Computed values

r2SCAN+rVV10 gives Ag2Sc (No. 139) a shear modulus of 42 GPa and a Young's modulus (Y) of 111 GPa.

PBEsol predicts that Ni3Sn (P63/mmc) has a shear modulus of 75 GPa and a Young's modulus (Y) of 200 GPa.

r²SCAN predicts that Ag16Zn8SnSi7O32 (P1) has a shear modulus of 17 GPa and a Young's modulus (Y) of 50 GPa.

r2SCAN+U+rVV10 predicts that I2LiNaNi2O12 (No. 3) has a shear modulus of 43 GPa and a Young's modulus (Y) of 110 GPa.

r²SCAN gives cubic pyrochlore lead pyrotantalate a shear modulus of 92 GPa and a Young's modulus (Y) of 234 GPa.

r²SCAN predicts that TiV3 (P4/nmm) has a shear modulus of 50 GPa and a Young's modulus (Y) of 131 GPa.

r²SCAN gives Ca2LuNbO6 (No. 14) a shear modulus of 88 GPa and a Young's modulus (Y) of 223 GPa.

r2SCAN+rVV10 gives orthorhombic La-123 a shear modulus of 65 GPa and a Young's modulus (Y) of 168 GPa.

r²SCAN predicts that Au4Ge4Sr3 (No. 71) has a shear modulus of 28 GPa and a Young's modulus (Y) of 74 GPa.

r²SCAN predicts that ErCu8Al4 (I4/mmm) has a shear modulus of 67 GPa and a Young's modulus (Y) of 172 GPa.

r²SCAN gives TmIr (Pm-3m) a shear modulus of 41 GPa.

r²SCAN predicts that Fe4Ge2Y (No. 136) has a shear modulus of 31 GPa and a Young's modulus (Y) of 87 GPa.

r2SCAN+rVV10 gives B6Nb5 (No. 65) a shear modulus of 217 GPa and a Young's modulus (Y) of 519 GPa.

r2SCAN+rVV10 gives Ba2SiTe2Se2 (P21/m) a shear modulus of 16 GPa and a Young's modulus (Y) of 40 GPa.

PBEsol gives Ir3Si2 (No. 164) a shear modulus of 114 GPa and a Young's modulus (Y) of 300 GPa.

r2SCAN+rVV10 predicts that CuGe4Zr2 (No. 63) has a shear modulus of 84 GPa and a Young's modulus (Y) of 207 GPa.

r2SCAN+U predicts that O4WZr (No. 141) has a shear modulus of 143 GPa and a Young's modulus (Y) of 366 GPa.

r²SCAN predicts that CsGdMgS3 (Cmcm) has a shear modulus of 17 GPa and a Young's modulus (Y) of 42 GPa.

r2SCAN+U predicts that Mg24Ni3O32SrZn4 (No. 139) has a shear modulus of 115 GPa and a Young's modulus (Y) of 282 GPa.

r²SCAN gives Cu2Li3O4 (No. 12) a shear modulus of 42 GPa and a Young's modulus (Y) of 105 GPa.

r²SCAN gives Nb36Ga17C18As (P-6m2) a shear modulus of 109 GPa and a Young's modulus (Y) of 274 GPa.

r2SCAN+rVV10 gives Ag2CdIn2Sn (R3m) a shear modulus of 15 GPa and a Young's modulus (Y) of 42 GPa.

r²SCAN predicts that Ni27Si26Zn (No. 221) has a shear modulus of 30 GPa and a Young's modulus (Y) of 87 GPa.

r2SCAN+rVV10 predicts that Ge3LaNb (No. 194) has a shear modulus of 70 GPa and a Young's modulus (Y) of 174 GPa.

r2SCAN+rVV10 gives Ag2InGaTe2Se2 (C2) a shear modulus of 14 GPa and a Young's modulus (Y) of 39 GPa.

r²SCAN predicts that Fe8GaHf3 (No. 160) has a shear modulus of 81 GPa and a Young's modulus (Y) of 206 GPa.

r²SCAN gives copper germanate (No. 14) a shear modulus of 74 GPa and a Young's modulus (Y) of 195 GPa.

r²SCAN predicts that CuPt4 (No. 87) has a shear modulus of 63 GPa and a Young's modulus (Y) of 173 GPa.

r²SCAN predicts that NRe2Zr4 (No. 227) has a shear modulus of 83 GPa and a Young's modulus (Y) of 218 GPa.

r²SCAN gives NOTi2 (No. 123) a shear modulus of 146 GPa and a Young's modulus (Y) of 367 GPa.

Measurements on AlCNb2 (P63/mmc) find a shear modulus of 117 GPa and a Young's modulus of 286 GPa. PBEsol gives AlCNb2 MAX phase (No. 194) a shear modulus of 122 GPa and a Young's modulus (Y) of 299 GPa.

r2SCAN+rVV10 predicts that Cd2P3SbSn2 (No. 5) has a shear modulus of 27 GPa and a Young's modulus (Y) of 72 GPa.